1. BaB2SiS6 (P1): r2SCAN lowest ω<sub>opt</sub>(Γ) (< 0 if imaginary) 81.56 cm^-1, ε<sub>∞</sub> (isotropic average) 5.447, n<sub>∞</sub> (orientational average) 2.334
2. gamma′-Ni3Al (Pm-3m), +2.4% biaxial strain in the (110) plane: PBEsol lowest ω<sub>opt</sub>(Γ) (< 0 if imaginary) 195.8 cm^-1
3. yttrium molybdenum nitride YMoN<sub>3</sub> (Ama2), under biaxial strain of -0.75% in the (010) plane: PBEsol lowest ω<sub>opt</sub>(Γ) (< 0 if imaginary) 80.97 cm^-1, ε<sub>∞</sub> (isotropic average) 8.549, n<sub>∞</sub> (orientational average) 2.924
4. RaSrSTe (R3m), +2% uniaxial strain along [0001]: PBEsol lowest ω<sub>opt</sub>(Γ) (< 0 if imaginary) 65.79 cm^-1, ε<sub>∞</sub> (isotropic average) 5.687, n<sub>∞</sub> (orientational average) 2.385, birefringence (n<sub>e</sub> − n<sub>o</sub>) 0.007
5. LaAlGa2 (P-3m1): PBEsol lowest ω<sub>opt</sub>(Γ) (< 0 if imaginary) 29.52 cm^-1
6. L12 MnPt<sub>3</sub> (Pm-3m), under biaxial strain of -0.8% in the (110) plane: PET-OMat-S (machine-learned potential) lowest ω<sub>opt</sub>(Γ) (< 0 if imaginary) 112.2 cm^-1
7. Fe-Al compound Fe<sub>5</sub>Al<sub>3</sub> (Im-3m): HSE06 lowest ω<sub>opt</sub>(Γ) (< 0 if imaginary) -45.18 cm^-1
8. vanadium phosphide VP (I4<sub>1</sub>md): PBEsol lowest ω<sub>opt</sub>(Γ) (< 0 if imaginary) 233.2 cm^-1
9. Zr-Cd compound Zr<sub>2</sub>Cd (I4/mmm): PET-OMAD-S (machine-learned potential) lowest ω<sub>opt</sub>(Γ) (< 0 if imaginary) 97.77 cm^-1
10. NaCaLuH6 (P-6): PET-OMat-S (machine-learned potential) lowest ω<sub>opt</sub>(Γ) (< 0 if imaginary) 41.33 cm^-1
11. Cd<sub>3</sub>Hg<sub>2</sub>Se<sub>2</sub>Te<sub>3</sub> (R3m): Stillinger-Weber (force field) lowest ω<sub>opt</sub>(Γ) (< 0 if imaginary) 26.66 cm^-1
12. La-Y-Ga compound La<sub>2</sub>YGa (P4/mmm): PBEsol lowest ω<sub>opt</sub>(Γ) (< 0 if imaginary) -36.88 cm^-1